{"formula": "Pd7In", "sg": "I4/mmm, no. 139", "case": "oxygen interstitial defect (O_i)", "xc": "r2SCAN", "binding energy of one added O atom [eV]": -0.50, "volume that one added O atom takes up [Å³]": 13.4, "change of the cell's net moment with one O atom added [μB]": 0.00}
{"formula": "La3PbSn6", "sg": "Cmmm, no. 65", "case": "oxygen interstitial defect (O_i)", "xc": "r2SCAN", "binding energy of one added O atom [eV]": 3.23, "volume that one added O atom takes up [Å³]": 8.7, "change of the cell's net moment with one O atom added [μB]": 0.00}
{"formula": "ZrTa2C", "sg": "Cmmm, no. 65", "case": "oxygen interstitial defect (O_i)", "xc": "r2SCAN", "binding energy of one added O atom [eV]": 4.45, "volume that one added O atom takes up [Å³]": 4.6, "change of the cell's net moment with one O atom added [μB]": 0.00}
{"formula": "W11Mo5", "sg": "Pm, no. 6", "case": "oxygen interstitial defect (O_i)", "xc": "r2SCAN", "binding energy of one added O atom [eV]": -0.17, "volume that one added O atom takes up [Å³]": 8.5, "change of the cell's net moment with one O atom added [μB]": 0.00}